When a Nb_Si center in diamond cubic silicon (+1 charge state, Nb displaced from the lattice site on relaxation, without phonon–carrier scattering) is calculated with r2SCAN + T-matrix and Boltzmann transport (remark: this method missed its lab check on dopants that give free carriers), the lattice contribution to the thermal conductivity at room temperature with 1 × 10¹⁷ defects per cm³ is 164 W/(m K), the κL at room temperature with 1 × 10¹⁸ defects/cm³ is 158 W/(m K), the phonon thermal conductivity at room temperature and a defect density of 1 × 10¹⁹ cm⁻³ is 127 W/(m K) and the lattice thermal conductivity κL (300 K, 1e20 defects/cm³) is 64.6 W/(m K). When a P_B center in zinc-blende boron arsenide (charge state +1, 1 unpaired electron, free-carrier scattering neglected, defect concentration 1 × 10²⁰ cm⁻³) is calculated with r2SCAN + T-matrix and Boltzmann transport (remark: this method missed its lab check on dopants that give free carriers; leaves out scattering by the defect's spin or reorientation; rough, as its electronic state depends on the k-points), the phonon thermal conductivity kph at room temperature for a Casimir length of 20 nm is 17.8 W/(m K), the phonon thermal conductivity kph at room temperature for a Casimir length of 100 nm is 43.4 W/(m K) and the phonon thermal conductivity kph at room temperature for a Casimir length of 1000 nm is 73.5 W/(m K). We ran HSE06 (partly with r2SCAN force constants) + T-matrix and Boltzmann transport on an Y_C center in cubic diamond (carbon) (charge state q = 0, spin S = 1/2, defect density 1×10²⁰ cm⁻³) (remark: the same calculation in r2SCAN missed its lab check; leaves out scattering by the defect's spin or reorientation; from a small supercell, whose images affect the defect strongly; rough, as an atom is too loosely held to be harmonic) and found that its phonon thermal conductivity kph at room temperature for a Casimir length of 20 nm is 59.7 W/(m K), its phonon thermal conductivity kph at room temperature for a Casimir length of 100 nm is 148 W/(m K) and its phonon thermal conductivity kph at room temperature for a Casimir length of 1000 nm is 252 W/(m K). When a H_P center in B3 aluminum phosphide (1E20 defects/cm3 of charge +2, H relaxes away from the ideal site, phonon scattering by carriers not included) is calculated with r2SCAN + T-matrix and Boltzmann transport (remark: this method missed its lab check on dopants that give free carriers; the defect's scattering is probably a little low), the κL (300 K, defect IFC perturbation only) is 39.3 W/(m K). We ran PBEsol (partly with r2SCAN force constants) + T-matrix and Boltzmann transport on a Li_i center in 2H-aluminum nitride (1E20 defects/cc, defect charge +1, free-carrier scattering off) (remark: the same calculation in r2SCAN missed its lab check on dopants that give free carriers; the defect's scattering is probably a little low) and found that its κ_lat perpendicular to c at room temperature is 223 W/(m K) and its lattice contribution to the thermal conductivity in the c direction at room temperature is 206 W/(m K). We ran r2SCAN + T-matrix and Boltzmann transport on a La_C center in 4H-silicon carbide (4H, C(h) site, q = -1, La off-site after relaxation, no phonon-carrier scattering, n_def = 1e20 cm⁻³) (remark: this method missed its lab check on dopants that give free carriers; the defect's scattering is probably a little low) and found that its κ_lat perpendicular to c at room temperature is 117 W/(m K) and its lattice contribution to the thermal conductivity in the c direction at room temperature is 106 W/(m K). When Sn on Ga's site in zinc-blende GaSb (space group F-43m) (charge +1, no free-carrier scattering, 1e20 defects/cm³) is calculated with HSE06 (partly with r2SCAN force constants) + T-matrix and Boltzmann transport (remark: the same calculation in r2SCAN missed its lab check on dopants that give free carriers; the defect's scattering is probably a little low), the phonon thermal conductivity kph at room temperature for a Casimir length of 20 nm is 4.39 W/(m K), the phonon thermal conductivity kph at room temperature for a Casimir length of 100 nm is 9.92 W/(m K) and the phonon thermal conductivity kph at room temperature for a Casimir length of 1000 nm is 20.5 W/(m K). When a P_Al center in α-alumina (charge state 0, defect concentration 1×10²⁰ cm⁻³, orientational average) is calculated with PBEsol (partly with r2SCAN force constants) + T-matrix and Boltzmann transport (remark: the same calculation in r2SCAN missed its lab check), the lattice thermal conductivity at room temperature with defect scattering from the mass difference only is 36.4 W/(m K) and the κL (300 K, defect IFC perturbation only) is 29.0 W/(m K). When H on O's site in beta-Ga2O3 (space group C2/m) (threefold (two tetrahedral Ga neighbors) O site, charge +1, no free-carrier scattering, 1e20 defects/cm³, averaged over directions) is calculated with r2SCAN + T-matrix and Boltzmann transport (remark: this method missed its lab check on dopants that give free carriers; the defect's scattering is probably a little low), the phonon thermal conductivity kph at room temperature for a Casimir length of 20 nm is 5.62 W/(m K), the phonon thermal conductivity kph at room temperature for a Casimir length of 100 nm is 9.09 W/(m K) and the phonon thermal conductivity kph at room temperature for a Casimir length of 1000 nm is 13.9 W/(m K). When a Fe_Hf center in monoclinic hafnium oxide (space group P21/c) (charge -1, 5 unpaired electrons, no free-carrier scattering, 1e20 defects/cm³, axes a < b < c) is calculated with PBEsol (partly with r2SCAN force constants) + T-matrix and Boltzmann transport (remark: the same calculation in r2SCAN missed its lab check on dopants that give free carriers; the defect's scattering is probably a little low; leaves out scattering by the defect's spin or reorientation; the host's anharmonic force constants fit less well than usual), the a-axis phonon thermal conductivity at room temperature is 11.6 W/(m K), the b-axis lattice thermal conductivity κ_lat at room temperature is 13.2 W/(m K) and the lattice thermal conductivity κL along c* at room temperature is 10.1 W/(m K). When Sr on In's site in bixbyite In2O3 (space group Ia-3) (S6-symmetric In site, charge -1, no free-carrier scattering, 1e20 defects/cm³) is calculated with r2SCAN + T-matrix and Boltzmann transport (remark: this method missed its lab check on dopants that give free carriers; the defect's scattering is probably a little low), the phonon thermal conductivity kph at room temperature for a Casimir length of 20 nm is 3.59 W/(m K), the phonon thermal conductivity kph at room temperature for a Casimir length of 100 nm is 5.80 W/(m K) and the phonon thermal conductivity kph at room temperature for a Casimir length of 1000 nm is 9.67 W/(m K). We ran PBEsol (partly with r2SCAN force constants) + T-matrix and Boltzmann transport on a Li_i center in indium gallium zinc oxide (ZnInGaO4) (space group R3m) (ordered structure, charge state +1, phonon-carrier scattering neglected, defect concentration 1×10²⁰ cm⁻³, directionally averaged) (remark: the same calculation in r2SCAN missed its lab check on dopants that give free carriers; the defect's scattering is probably a little low; the real, disordered material conducts heat much less well) and found that its phonon thermal conductivity kph at room temperature for a Casimir length of 20 nm is 4.88 W/(m K), its phonon thermal conductivity kph at room temperature for a Casimir length of 100 nm is 8.35 W/(m K) and its phonon thermal conductivity kph at room temperature for a Casimir length of 1000 nm is 14.3 W/(m K). When a Nb_Si center in zinc-blende GeSi (space group F-43m) (ordered structure, charge state -1, 2 unpaired electrons, free-carrier scattering neglected) is calculated with PBEsol (partly with r2SCAN force constants) + T-matrix and Boltzmann transport (remark: the same calculation in r2SCAN missed its lab check on dopants that give free carriers; leaves out scattering by the defect's spin or reorientation; from a small supercell, whose images affect the defect strongly; the real, disordered material conducts heat much less well), the lattice contribution to the thermal conductivity at room temperature with 1 × 10¹⁷ defects per cm³ is 107 W/(m K), the κL at room temperature with 1 × 10¹⁸ defects/cm³ is 98.1 W/(m K), the phonon thermal conductivity at room temperature and a defect density of 1 × 10¹⁹ cm⁻³ is 71.8 W/(m K), the lattice thermal conductivity κL (300 K, 1e20 defects/cm³) is 36.7 W/(m K) and the κL at room temperature with 1 × 10²¹ defects/cm³ is 13.9 W/(m K). We ran HSE06 (partly with r2SCAN force constants) + T-matrix and Boltzmann transport on the antimony monovacancy (V_Sb) in B3 aluminum antimonide (1E20 defects/cc, defect charge +3, free-carrier scattering off) (remark: the same calculation in r2SCAN missed its lab check on dopants that give free carriers; the defect's scattering is probably a little low; a lower structure may have been missed; this charge state may not be the stable one) and found that its phonon thermal conductivity kph at room temperature for a Casimir length of 20 nm is 3.26 W/(m K), its phonon thermal conductivity kph at room temperature for a Casimir length of 100 nm is 5.42 W/(m K) and its phonon thermal conductivity kph at room temperature for a Casimir length of 1000 nm is 8.33 W/(m K). We ran r2SCAN + T-matrix and Boltzmann transport on a Cd_Ga center in zinc-blende gallium arsenide (1E20 defects/cc, defect charge -1, free-carrier scattering off) (remark: this method missed its lab check on dopants that give free carriers; the defect's scattering is probably a little low) and found that its phonon thermal conductivity kph at room temperature for a Casimir length of 20 nm is 5.73 W/(m K), its phonon thermal conductivity kph at room temperature for a Casimir length of 100 nm is 11.2 W/(m K) and its phonon thermal conductivity kph at room temperature for a Casimir length of 1000 nm is 19.1 W/(m K). When a Ru_Ge center in α-germanium (neutral charge state, defect density 1×10²⁰ cm⁻³) is calculated with PBEsol (partly with r2SCAN force constants) + T-matrix and Boltzmann transport (remark: the same calculation in r2SCAN missed its lab check; from a small supercell, whose images affect the defect strongly; the host's gap nearly or wholly closes in this functional; sensitive to a small gap between the defect's levels), the lattice thermal conductivity at room temperature with defect scattering from the mass difference only is 47.5 W/(m K) and the κL (300 K, defect IFC perturbation only) is 39.7 W/(m K). We ran r2SCAN + T-matrix and Boltzmann transport on an As_O center in rock-salt magnesium oxide (charge state q = 0, spin S = 1/2, defect density 1×10²⁰ cm⁻³) (remark: this method missed its lab check; leaves out scattering by the defect's spin or reorientation) and found that its lattice thermal conductivity at room temperature with defect scattering from the mass difference only is 44.8 W/(m K) and its κL (300 K, defect IFC perturbation only) is 32.5 W/(m K). We ran HSE06 (partly with r2SCAN force constants) + T-matrix and Boltzmann transport on a C_i center in cubic boron nitride (charge state +1, 1 unpaired electron, free-carrier scattering neglected, defect concentration 1 × 10²⁰ cm⁻³) (remark: the same calculation in r2SCAN missed its lab check on dopants that give free carriers; the defect's scattering is probably a little low; leaves out scattering by the defect's spin or reorientation; from a small supercell, whose images affect the defect strongly) and found that its lattice thermal conductivity at room temperature with defect scattering from force-constant changes only (defect mass neglected) is 431 W/(m K). We ran PBEsol (partly with r2SCAN force constants) + T-matrix and Boltzmann transport on a Li_Si center in β-silicon nitride (defect charge -3, conc. 1E20 cm-3, w/o free-carrier scattering, directional avg.) (remark: the same calculation in r2SCAN missed its lab check on dopants that give free carriers; the defect's scattering is probably a little low; this method makes the pure crystal's conductivity far too high) and found that its κL (300 K, defect IFC perturbation only) is 71.5 W/(m K). We ran HSE06 (partly with r2SCAN force constants) + T-matrix and Boltzmann transport on F on O's site in wurtzite BeO (space group P63mc) (charge +1, no free-carrier scattering, 1e20 defects/cm³) (remark: the same calculation in r2SCAN missed its lab check on dopants that give free carriers; the defect's scattering is probably a little low) and found that its κ_lat perpendicular to c at room temperature is 251 W/(m K) and its lattice contribution to the thermal conductivity in the c direction at room temperature is 256 W/(m K). We ran r2SCAN + T-matrix and Boltzmann transport on the phosphorus monovacancy (V_P) in zinc-blende gallium phosphide (1E20 defects/cc, defect charge +1, free-carrier scattering off) (remark: this method missed its lab check on dopants that give free carriers; the defect's scattering is probably a little low; a lower structure may have been missed; this charge state may not be the stable one; rough, as an atom is too loosely held to be harmonic) and found that its phonon thermal conductivity kph at room temperature for a Casimir length of 20 nm is 5.80 W/(m K), its phonon thermal conductivity kph at room temperature for a Casimir length of 100 nm is 10.6 W/(m K) and its phonon thermal conductivity kph at room temperature for a Casimir length of 1000 nm is 14.7 W/(m K). When a Ge_Zn center in wurtzite zinc oxide (1E20 defects/cc, defect charge +2, free-carrier scattering off) is calculated with r2SCAN + T-matrix and Boltzmann transport (remark: this method missed its lab check on dopants that give free carriers; the defect's scattering is probably a little low), the κ_lat perpendicular to c at room temperature is 36.2 W/(m K) and the lattice contribution to the thermal conductivity in the c direction at room temperature is 39.3 W/(m K). When the tin monovacancy (V_Sn) in rutile tin dioxide (space group P42/mnm) (defect charge -4, conc. 1E20 cm-3, w/o free-carrier scattering, directional avg.) is calculated with HSE06 (partly with r2SCAN force constants) + T-matrix and Boltzmann transport (remark: the same calculation in r2SCAN missed its lab check on dopants that give free carriers; the defect's scattering is probably a little low; the change in the bonds probably reaches beyond the atoms calculated; a lower structure may have been missed; this charge state may not be the stable one), the phonon thermal conductivity kph at room temperature for a Casimir length of 20 nm is 8.43 W/(m K), the phonon thermal conductivity kph at room temperature for a Casimir length of 100 nm is 13.0 W/(m K) and the phonon thermal conductivity kph at room temperature for a Casimir length of 1000 nm is 18.6 W/(m K). We ran r2SCAN + T-matrix and Boltzmann transport on an Au_In center in cubic indium phosphide (space group F-43m) (charge q = 0, 2S = 2) (remark: this method missed its lab check; leaves out scattering by the defect's spin or reorientation; rough, as it's largely extrapolated to long waves; sensitive to a small gap between the defect's levels) and found that its κL at room temperature with 1 × 10²¹ defects/cm³ is 3.48 W/(m K).